First-principles data

crystal, symmetry, functional, result
AcPuO₅H, "C2/c, #15", r2SCAN shifted to the HSE06 gap, "index of refraction along b at a wavelength of 589 nm 2.06; refractive index (589 nm, 49° from c) 2.19; n(589 nm) at 40° from the a axis 2.24"
kesterite copper cobalt tin selenide, -, r2SCAN shifted to the HSE06 gap, ordinary refractive index at 589 nm 3.66; index of refraction along c at a wavelength of 589 nm 3.48
Li₂TlYBr₆, "R3, #146", r2SCAN+rVV10 shifted to the HSE06 gap, ordinary refractive index at 589 nm 1.99; index of refraction along c at a wavelength of 589 nm 1.96
Rb₂IrCl₄F₂, "C2/m, #12", r2SCAN+rVV10 shifted to the HSE06 gap, "principal refractive index at 589 nm (axis close to the bc-plane normal) 1.38; refractive index (589 nm, 9° from c) 1.73; index of refraction along b at a wavelength of 589 nm 1.75"
C28H22N2Nd2O18, P-1, r2SCAN+rVV10 shifted to the HSE06 gap, "RI at 589 nm (vibration direction 18° from b) 1.66; n(589 nm) at 42° from the a axis 1.82; refractive index (589 nm, 50° from c) 2.06"
CeBr₂F, "R3m, #160", r2SCAN+rVV10 shifted to the HSE06 gap, ordinary refractive index at 589 nm 1.78; index of refraction along c at a wavelength of 589 nm 1.77
K₂Y₂USe₆, "C2/m, #12", r2SCAN+rVV10 shifted to the HSE06 gap, refractive index at 589 nm normal to the ab plane 2.12; n(589 nm) at 3° from the a axis 2.33; RI at 589 nm (vibration direction 3° from b) 2.33
ordered CuI₀.₅Br₀.₅, "I-42d, #122", r2SCAN+rVV10 shifted to the HSE06 gap, ordinary refractive index at 589 nm 2.34; index of refraction along c at a wavelength of 589 nm 2.35